With LAK on r²SCAN geometries, we obtain for a Ga atom (neighbours O at 1.84, 1.84, 1.89, 1.98 and 2.15 Å; nearest metal Zn at 3.03 Å; 2.56 Å from the defect) at interstitial H (charge +1; as a hydroxyl; nearest metals Zn at 2.4 Å, Ga at 2.6 Å, Ga at 2.6 Å, In at 3.1 Å and Zn at 3.2 Å) in amorphous InGaZnO4 of low density (5.53 g/cm³) (remark: such values missed their lab check; a learned potential made the glass) a nuclear quadrupole coupling constant C_Q of ⁷¹Ga of -21.2 MHz and an electric-field-gradient (EFG) asymmetry η of 0.88.